Compound  Space group  Theory  ΔH_f [eV/atom]
CaIr3Si2  P6/mmm  r2SCAN meta-GGA  -0.8